Simulation summary

cleavage of the SnCl–O bond in gas-phase SnOCl
functional: CCSD(T)//ωB97X-D3(BJ)
remark: not checked against measurements
energy required to break the bond at T = 0 K: 3.34 eV

Hf adatom on free-standing monolayer 2H-WS<sub>2</sub>
functional: rev-vdW-DF2
remark: the same atoms are lower as another defect; not checked against measurements
binding energy of the free neutral atom to the sheet (positive if bound): 2.05 eV

the aqueous cleavage of the Si-C bond of Si(OH)2-CH2 in the ring Si(OH)2CH2(SiH2CH2)2 (a cluster model of SiC or SiCO) by F⁻, 3 further explicit waters, etchant at 1 mol/L, associative path
functional: LC-ωPBE-D3(BJ)/SMD//B3LYP-D4
remark: this method missed its lab check; the change with temperature is unreliable
base-10 logarithm of the per-bond Eyring rate in s⁻¹ at 80 °C and an etchant concentration of 1 mol L⁻¹: -13.5

dissociative ionization of gaseous Ir(CO)(NH<sub>3</sub>) to Ir(NH<sub>3</sub>)⁺ + CO + 2e⁻ by electron impact
functional: ωB97M-V//ωB97X-D3(BJ)
remark: not checked against measurements; unsure, as CCSD(T) disagrees
minimum energy thermochemically required for the reaction at 0 K: 9.98 eV

amorphous In-Ga-Zn oxide (In:Ga:Zn = 1:1:2), Zn atom (neighbours O at 1.87, 1.88 and 1.91 Å; nearest metal Zn at 2.89 Å; 2.07 Å from the defect) at an O vacancy (charge +1; the missing O was bonded to 1 Ga and 2 Zn; nearest metals Ga at 1.9 Å, Zn at 2.1 Å, Zn at 2.5 Å, Zn at 3.2 Å and Ga at 3.3 Å)
functional: LAK on r2SCAN geometries
remark: a learned potential made the glass; this form is never the stable one in HSE06
s-projected atomic spin population (PAW sphere): 0.004 electrons
atomic p spin population (PAW sphere): 0.013 electrons
d-orbital spin population in the atom's PAW sphere: 0.013 electrons

twofold-coordinated N with a dangling bond (bonded to two Si) near Si<sub>3</sub>N<sub>4</sub>/GaN interfaces on polar GaN faces, 3.3 Å into the amorphous Si3N4 from interface 1, the Ga face, (0001), of GaN against Si3N4
functional: hybrid DFT (HSE06)
remark: one site in one model; shallow levels aren't counted; the defect moves or rebonds away from this site
energetically favoured charge state with E<sub>F</sub> at the top of the GaN valence band: 1 e
thermodynamically stable charge state at E<sub>F</sub> = E<sub>CBM</sub> in GaN: -1 e

mono-Cl-terminated Ge(100)-(2×1) (one Cl bonded to each dimer atom), etch step (*Ge)GeCl3 + *Ge-Cl → *Ge-*Ge + GeCl4(g), where the two that stay were already bonded before the step (GeCl4 leaving, with a neighbour's Cl; once the site has reacted with 2 Cl2), 1.28 nm² cell
functional: rev-vdW-DF2//r2SCAN+rVV10
remark: r2SCAN+rVV10 missed its lab check on desorption; includes the strain of a crowded layer
reaction energy to the separated products: -0.60 eV

reaction Mo(C6H6)2(g) + 6 O2(g) → Mo(s) + C6H6(g) + 6 CO2(g) + 3 H2(g)
functional: CCSD(T) with measured sublimation enthalpies
change in enthalpy on reaction, ΔH, at 298 K: -27.11 eV

reaction cyclo[CCCHCHCH]* → CCHCHCHC* on Sc/Si-terminated ScSi(010) (axes c < a < b)
functional: harmonic transition-state theory on RPBE//rev-vdW-DF2
log10 of the forward rate constant in s⁻¹ at 200 °C: 2.2
log10 of the forward rate constant in s⁻¹ at 300 °C: 4.1
log10 of the forward rate constant in s⁻¹ at 400 °C: 5.4
log₁₀ of the backward rate constant k<sub>b</sub> (s⁻¹) at 300 °C: 9.1

amorphous SiO2 with 4.1 OH per nm², carrying the product of Ru(chd)(CO)3 → Ru(chd)(CO)2* + CO, H2 adsorbed, 1.45 nm² cell
functional: r2SCAN+rVV10
remark: one patch of a glass that a learned potential made; the precursor's own reaction is doubtful; the slab has a lower form
nearest-neighbor distance from the molecule's H to surface O: 2.86 Å
adsorbate net charge from Bader analysis: 0.00 e

Al(CH<sub>3</sub>)I* → Al(CH<sub>3</sub>)* + I* on the Al-terminated Al<sub>3</sub>Ta(110) surface
functional: harmonic transition-state theory on r2SCAN+rVV10//rev-vdW-DF2
remark: the same calculation in rev-vdW-DF2 missed its lab check on barriers; the saddle has no imaginary mode on a rigid slab
log10 of the forward rate constant in s⁻¹ at 200 °C: 9.4
log10 of the forward rate constant in s⁻¹ at 300 °C: 9.9
log10 of the forward rate constant in s⁻¹ at 400 °C: 10.3
log10 of the reverse reaction rate per site in s⁻¹ at unit coverages and 300 °C: 12.6

ScAl7N8 (space group Cm), Sn on Al's site, an ordered alloy, on the 2a site with 4 N neighbours at a mean 1.91 Å
functional: G₀W₀@r2SCAN + r2SCAN relaxation energies
remark: a charge may not be stable; the host's gap may be too narrow; not converged with the cell's size; not checked against measurements
charge-state transition level (+/0) referenced to the VBM: 4.46 eV
charge-state transition level (0/-) referenced to the VBM: 4.36 eV
charge-state transition level (-/2-) referenced to the VBM: 5.58 eV

wurtzite AlN doped with 33.3% In on the cation sites, stress-free, one quasi-random Al32In16N48 cell
functional: DFT (r2SCAN)
clamped static relative permittivity perpendicular to the c axis: 9.13
static dielectric tensor component ε<sub>33</sub> at fixed strain: 10.49

1T-ZrS<sub>2</sub> monolayer, free-standing, with one top-side S point vacancy and one Mn atom, where it lands from above
functional: r2SCAN+rVV10
remark: this method missed its lab check
out-of-plane position relative to the sheet center plane: 2.06 Å

monoclinic (P21/c) ZrO2 with Si on 6.25% of the cation sites and Sn on 6.25% of the cation sites, stress-free, one quasi-random Zr28Si2Sn2O64 cell
functional: r2SCAN+rVV10
remark: not checked against measurements; the monoclinic phase is strongly distorted; a more distorted form of the stress-free monoclinic phase is lower
shortest lattice parameter of the pseudocubic cell: 5.109 Å
intermediate pseudocubic lattice parameter: 5.115 Å
longest pseudocubic axis: 5.378 Å

a free-standing (111) film of 5 cation layers cut from rhombohedral (R3) HfO2, indexed on a 5.1 × 5.1 × 5.1 Å cell, with 2 H2O taken up on each face per 44 Å² cell, faces named by its polarization as cut
functional: r2SCAN+rVV10
remark: not checked against measurements; the film left that phase as it relaxed, and what it became depends on the search; sensitive to the arrangement of H
E<sub>vac</sub>(P+ face) − E<sub>vac</sub>(P− face): 0.00 eV

AlF<sub>3</sub>(ads) on Rh(111)
functional: rev-vdW-DF2
ΔZPE of adsorption: 0.01 eV
net Bader charge of the adsorbate: -0.06 e
work function change upon adsorption at one adsorbate per 1.01 nm²: 0.80 eV
highest unscaled harmonic adsorbate frequency ω<sub>max</sub>: 829 cm⁻¹

solid Cu(C9H15N2)2 (C9H15N2 has SMILES CCN=C(C)C=C1CCC[N-]1), molecular crystal, space group C2/c, 2 formula units per primitive cell
functional: rev-vdW-DF2
remark: this method missed its lab check on differences between like compounds
zero-point energy change on sublimation: -3.2 kJ/mol

bare Si(100), with buckled dimers (p(2×2)), N atom (bonded to H and 2 Si, and to Si of the surface) of intact adsorbed SiMe3(NHSiMe3), coverage 0.85 per nm²
functional: r2SCAN ΔSCF on r2SCAN+rVV10 geometries
remark: not checked against measurements; at best metastable, as a reacted form is lower
core-level N 1s binding-energy shift (relative to N bonded to H and 2 Si in gaseous SiMe3(NHSiMe3)): 1.44 eV
initial-state part of the N 1s shift (relative to N bonded to H and 2 Si in gaseous SiMe3(NHSiMe3)): 3.62 eV
final-state (screening) part of the N 1s shift (relative to N bonded to H and 2 Si in gaseous SiMe3(NHSiMe3)): -2.18 eV

wurtzite BeO, Mg<sub>Be</sub> defect, charge -2, no free-carrier scattering, 1e20 defects/cm³, averaged over directions
functional: PBEsol (partly with r2SCAN force constants) + T-matrix and Boltzmann transport
remark: the same calculation in r2SCAN missed its lab check on dopants that give free carriers
lattice thermal conductivity at 300 K with defect scattering from the mass difference only: 259 W/mK

Ta substituting for Hf at the 180° domain wall on (100) in ferroelectric orthorhombic (Pca2_1) Hf<sub>0.5</sub>Zr<sub>0.5</sub>O<sub>2</sub>, with the tetragonal pattern reversed and the polar layers in register, cations ordered in planes that alternate along c, charge +1, defect at (0, 0, 0) of the non-polar parent's cell, one defect per 51 Å² of wall, wall moving with oxygen crossing the cation plane
functional: r2SCAN on r2SCAN+rVV10 geometries
remark: not checked against measurements; uncorrected for its images' field, which can attract the wall
activation energy of the single wall step that crosses the defect, taken in the easier direction: 0.168 eV
migration barrier for the domain-wall step through the defect, harder direction: 0.234 eV
overall activation energy for the domain wall to cross the defect, easier direction: 0.191 eV
largest overall uphill energy for the domain wall to get past the defect, harder of the two directions: 0.234 eV

substitutional H on an O site (H_O) in amorphous InGaZnO<sub>4</sub> quenched at 3 K/ps, Fermi level at the conduction band minimum, against ½O2 and ½H2
functional: hybrid DFT (HSE06)
remark: a learned potential made the glass; not checked against measurements
SD of E<sub>form</sub> over sites (charge state +1): 0.43 eV

bare TiN(100) surface, tetrakis(dimethylamido)hafnium adsorbed on a full inhibitor layer of bis(dimethylamino)dimethylsilane (bound by SiMe2(NMe2)2 → SiC4H12N* + C2H6N*; 1.1 per nm²), less one molecule per cell,, 1.78 nm² cell, gas at 10 Pa
functional: transition-state theory on rev-vdW-DF2//r2SCAN+rVV10
remark: not checked against measurements; with estimated vibrations
common logarithm of the fraction of sites occupied by the intact molecule at equilibrium at 250 °C, disregarding reactions: 0.0

gaseous Rh(CO)3(NO)⁺, doublet, cation of: tricarbonyl(nitrosyl)rhodium
functional: ωB97X-D3(BJ)
minimum Rh–C distance between central atom and ligand: 1.919 Å
longest Rh(center)–C(ligand) distance: 1.981 Å
Rh–N interatomic distance: 2.059 Å
smallest angle subtended at rhodium by two bonded carbon atoms: 89 °
largest carbon–rhodium–carbon bond angle: 177 °
smallest C–Rh–N bond angle: 91 °

In,Nb-codoped polar orthorhombic ZrO<sub>2</sub> (Pca2₁) with 6.25% In and 6.25% Nb on the cation sites, stress-free, one quasi-random Zr28In2Nb2O64 cell
functional: hybrid DFT (HSE06)
remark: not checked against measurements
⟨ε<sub>∞</sub>⟩: 4.73

clean (0001) surface of ruthenium, reaction aniline → C6H6N* + H* (by C-H scission), 1.01 nm² cell
functional: r2SCAN+rVV10
Bader charge of the reacting C atom at the transition state: -0.22 e
Bader charge of the reacting H atom at the transition state: -0.06 e

ZrAl3-type InPd<sub>3</sub>, r2SCAN structure
functional: r2SCAN + Boltzmann transport with a constant relaxation time
remark: this method missed its lab check on Hall coefficients for a constant mean free path
ordinary Hall coefficient R<sub>0</sub> at 295 K in a weak field parallel to a (negative for electron-like carriers): 9.51 ×10⁻¹⁰ m³/C
low-field ordinary R<sub>H</sub> (295 K, H ∥ c): 1.01 ×10⁻¹⁰ m³/C
orientationally averaged weak-field ordinary Hall coefficient at 295 K: 6.67 ×10⁻¹⁰ m³/C

SrTiO<sub>3</sub>–BaZrO<sub>3</sub> perovskite superlattice with (001) orientation, 3 and 1 cation planes in turn, stress-free, space group Pc, pseudocubic axes a ≤ b, single domain at 0 K and fixed strain
functional: DFT-PBEsol
remark: the same calculation in r2SCAN+rVV10 missed its lab check; the cell is polar, so this may be a frozen ferroelectric's response; omits the quantum motion that keeps real SrTiO3 non-polar
lowest principal static dielectric constant: 38.5
second-largest principal static dielectric constant: 61.1
highest principal value of the static permittivity tensor: 85.5

gaseous Ag(MeCp)⁻, doublet, anion of: (methylcyclopentadienyl)silver
functional: ωB97X-D3(BJ)
Hirshfeld partial charge on silver: -0.21 e
net Hirshfeld charge on the C₅H₄Me ligand: -0.79 e
Ag Hirshfeld spin population: 0.89
integrated Hirshfeld spin density on the methylcyclopentadienyl ligand: 0.11

the reaction CH3CH* → CH3* + CH* on Si-terminated C54-TiSi2(111)
functional: r2SCAN+rVV10//rev-vdW-DF2
remark: the same calculation in rev-vdW-DF2 missed its lab check
barrier height from the adsorbed reactant to the transition state: 1.84 eV

ordered In<sub>0.125</sub>Al<sub>0.875</sub>N (space group Cm, monoclinic), W<sub>In</sub> defect, an ordered alloy, with chemical potentials relative to the elements of -1.09 eV for W and 0 eV for In
functional: r2SCAN with HSE06 band edges
remark: an unsure finite-size correction; not checked against measurements
E<sub>form</sub> at the VBM (q = +3): -4.21 eV

t-Hf<sub>0.5</sub>Zr<sub>0.5</sub>O<sub>2</sub> (space group P42/nmc) with uncompensated vacancies on 3.12% of the O sublattice, clamped to the polar phase's (111) plane at 0% biaxial strain, in its own lowest orientation, one quasi-random Hf16Zr16O62 cell
functional: r2SCAN+rVV10
average transverse effective charge Z*<sub>T</sub> of Hf: 5.40 e
average transverse effective charge Z*<sub>T</sub> of Zr: 5.13 e
average transverse effective charge Z*<sub>T</sub> of O: -2.72 e